| Formula | Case | Method | Length of the As–H bond formed in the reaction, in the product geometry [Å] |
|---|---|---|---|
| GaAs(100)-(2×2), ending in As dimers with one H each | etch step *AsH + HBr(g) → Br (on 2 Ga) + *AsH-H (HBr splitting its H-Br bond), surface area of 1.28 nm² per cell | r²SCAN+rVV10 | 1.52 |